First-principles data

compound; case; theory; contribution of antimony 5p atomic orbitals to the molecular orbital holding the excess electron in the relaxed anion [%]; root-mean-square radius of the excess electron's orbital at the optimized anion geometry [Å]
gaseous Sb(SH)2; name: bis(sulfanyl)antimony; ωB97M-V//ωB97X-D3(BJ); 93; 1.9